Simulation summary

orthorhombic K₂VO₂S (space group Cmcm, No. 63) / r²SCAN+rVV10 / density 2.98 g/cm³ / energy above competing phases 42 meV/atom / cohesive energy 4.65 eV/atom
orthorhombic Cu₅BeTe₈Cl₈ (space group Ibam, No. 72) / optB86b-vdW / density 4.87 g/cm³ / energy above competing phases 23 meV/atom
trigonal InTiO₃ (space group P3̄, No. 147) / r²SCAN+U / volume 14 Å³ per atom
CoBeB (space group Cc), double counting: fixed, bands: r2scan, kelvin: 600 / r²SCAN+DMFT at 600 K with a fixed double counting, paramagnetic / paramagnet's gap by DMFT 0.0 eV / mass enhancement by DMFT 1.23 / electronic heat capacity coefficient γ by DMFT, per formula unit 2.6 mJ/(mol K²) / paramagnet's largest lasting local moment along one axis by DMFT 0.08 μB / largest instantaneous local moment along one axis by DMFT 1.32 μB
trigonal La₂Pd₁₂Si₇ (101̄1) (space group P3̄, No. 147) / DFT-r2SCAN / surface energy 1.4 J/m²
YTaN (space group R-3m) / DFT-r2SCAN / largest atomic moment 0.11 μB / magnetisation 0.00 T / size of the spin polarisation at Fermi level 0.00 % / lead of parallel spins over the best other order -11 meV per magnetic atom
half-Heusler LiMgBi / DFT-HSE06 / calculated band gap 1.1 eV; vs experimental value: band gap 0.4 eV (antifluorite type)
NaCl-type GaN / DFT-r2SCAN / formation energy -0.2 eV per atom; vs experimental value: GaN (P63mc): formation enthalpy -37.7 kcal/mol (standard heat of formation extracted from N2 equilibrium pressure curve, equilibrium N2 pressure)
tetragonal Zr₂Co₂In (310) (space group P4/mbm, No. 127) / DFT-r2SCAN / work function 4.0 eV
K2AuBi (space group Cmcm) / HSE06 with spin-orbit coupling / band gap with spin-orbit coupling in HSE06 1.28 eV / spin splitting at the valence edge in HSE06 0.000 meV / linear coefficient of the valence edge's spin splitting in HSE06 0.00 eV Å / share of Rashba's pattern in the valence edge's spins in HSE06 0.00 % / spin splitting at the conduction edge in HSE06 0.000 meV / linear coefficient of the conduction edge's spin splitting in HSE06 0.00 eV Å
cubic MnS₂ (210) (space group Fd3̄m, No. 227) / r²SCAN+rVV10 / surface energy 0.9 J/m²
Na2MnCr2Se6 (space group C2/m) / DFT-r2SCAN / density 4.61 g/cm³ / energy above competing phases 3 meV/atom / cohesive energy 3.49 eV/atom
triclinic Fe₂O₃ (space group P1̄, No. 2) / r²SCAN+U / largest atomic moment 3.96 μB / magnetisation 0.53 T / lead of parallel spins over the best other order -275 meV per magnetic atom; vs experimental value: Fe2O3 (maghemite): saturation magnetisation 0.52 T; Fe2O3 (α, corundum, R-3c): ordered moment 5 μB (for Fe)
MgGa2C2 (space group P21/m) / DFT-r2SCAN / formation energy 0.0 eV per atom
tetragonal Cr₂Cu₅Ga₃ (space group P4/nmm, No. 129) / DFT-r2SCAN / volume 13 Å³ per atom
zinc-blende BeO / AFQMC on cohesion (with the RPA's size correction) / cohesive energy by AFQMC 6.16 eV per atom / share of the cohesive energy that comes from correlation 24 %; vs experimental value: BeO (P63mc): cohesive energy 6.12 eV per atom (heats of formation)